Calculated properties

formula & space group & case & functional & remark & base-10 logarithm of the in-plane (basal) diffusion coefficient of Pd for net transport rather than tracer motion, in cm²/s, at 100 °C & base-10 logarithm of the in-plane (basal) diffusion coefficient of Pd for net transport rather than tracer motion, in cm²/s, at 300 °C & base-10 logarithm of the in-plane (basal) diffusion coefficient of Pd for net transport rather than tracer motion, in cm²/s, at 400 °C \\
\hline
palladium silicide & P$\bar{6}$2m & off-stoichiometric, +0.2 at.% Si & PBEsol + transition-state theory with r2SCAN vibrations & the same calculation in r2SCAN missed its lab check on diffusion in compounds; the vibrations may not be converged with the k-points; the crystal distorts easily, so it may depend on the cell; may be far off, as the crystal is nearly unstable; a lower path may exist & -26.5 & -19.7 & -17.8 \\